Simulation summary

Formula, Space group, Theory, States at the Fermi level [per eV per atom]
Zr-Fe-Zn compound Zr6Fe2Zn, Immm, r2SCAN, 0.76
Y3Sc7Pt4, C2/m, r2SCAN, 1.14